Computed values

Crystal; Space group; Case; Functional; Longest distance from P to its first shell of neighbours [Å]; Strain normal to the (001) plane [%]
TaNbP2; Imm2, orthorhombic; (001) biaxial strain, ε = +1%; DFT-PBEsol; 2.537; -0.942
Ga4PAsSb2; Cm, monoclinic; (001) biaxial strain, ε = -3%; DFT-PBE; 2.430; 2.104